Simulation summary

## ZnSnO2 (P4mm)
MACE-MPA-0+D3(BJ) (machine-learned potential) results
remark: without LO-TO splitting
highest-frequency Γ mode without LO–TO splitting: 532 cm⁻¹

## SrAl2ZrO6 (R32), 12 GPa
GGA-PBE results
me*: 1.42 m₀